With HSE06 on r2SCAN+rVV10 geometries, we obtain for a freestanding HfO2 membrane with (110) faces and 2 cation layers, derived from the tetragonal P42/nmc polymorph (indexed on a 3.6 × 3.6 × 5.2 Å cell, bare, held to its symmetry) (remark: not checked against measurements; keeps its phase only while its symmetry is held) a surface energy (mean of both faces) of 2.8 J/m2, an energy relative to the bulk monoclinic (P21/c) phase of 2429.2 meV per cation and a magnitude of the difference between its faces' vacuum levels of 0.00 eV. Calculations on a free-standing (110) film of 6 cation layers cut from tetragonal (P42/nmc) ZrO2 (indexed on a 3.6 × 3.6 × 5.2 Å cell, 2×1 cell, bare, held to its symmetry) with one-shot HSE06 on r2SCAN+rVV10 orbitals and geometries (remark: not checked against measurements; keeps its phase only while its symmetry is held) yield a surface energy (mean of both faces) of 1.6 J/m2 and an energy relative to the bulk monoclinic (P21/c) phase of 542.7 meV per cation. Calculations on a free-standing (001) film of 6 cation layers cut from monoclinic (P21/c) Hf0.5Zr0.5O2 (Hf and Zr in alternate planes, with 2 × (O added as a peroxide) on each face per 27 Å² cell) with PBEsol on r2SCAN+rVV10 geometries (remark: not checked against measurements) yield a surface energy (mean of both faces, relative to the crystal and free O2 at 0 K) of 1.8 J/m2, an energy relative to the bulk monoclinic (P21/c) phase and free O2 at 0 K of 502.3 meV per cation, an energy of the crystal that it was cut from relative to the bulk monoclinic (P21/c) phase of 0.1 meV per cation, an energy change from the bare film (per O added as a peroxide, taking up O2, negative if favorable) of 0.162 eV and a magnitude of the difference between its faces' vacuum levels of 0.03 eV. Calculations on a freestanding (0001)-oriented α-Al2O3 (corundum structure, R-3c) film 8 cation layers thick (indexed on a 4.8 × 4.8 × 13.0 Å cell, with 1 H2O taken up on each face per 20 Å² cell) with LDA on r2SCAN+rVV10 geometries (remark: the same calculation in r2SCAN+rVV10 missed its lab check) yield a surface energy (mean of both faces, relative to the crystal and free H2O at 0 K) of 0.6 J/m2 and an energy change from the bare film (per H2O taken up, negative if favorable) of -1.781 eV.